Simulation summary

DFT (r2SCAN) run on CsPbVO4 (Pnma, orthorhombic) finished: ΔHf = -2.21 eV/atom
DFT (r2SCAN) run on Ba3Er4O9 (R3, rhombohedral) finished: crystallographic density Dx = 7.69 g/cc, formation energy with respect to competing phases = -2 meV atom⁻¹
DFT (PBEsol) run on NaLaO2 (I41/amd) finished: volume = 16.2 Å³/atom
DFT (r2SCAN) run on Na5Fe4O8 (P1, triclinic) finished: calculated energy band gap = 0.16 eV
r2SCAN+U+rVV10 fit to orders, mean field run on Tl3CrCl5 (C2/c, monoclinic), transition: Néel finished: mean-field Néel temperature T_N from energy mapping = 21 K
r2SCAN+rVV10 run on ScZr2Br2Cl5 (C2, monoclinic) finished: ΔHf = -2.07 eV/atom
r2SCAN+U run on lead iron tantalate (Amm2, orthorhombic) finished: net magnetization = 0.00 Bohr magnetons per atom
DFT (r2SCAN) run on LiLaTc2O6 (R-3, rhombohedral) finished: maximum local magnetic moment = 1.51 Bohr magnetons, μ0M = 0.00 T, min(E_non-FM) − EFM = -275 meV per magnetic atom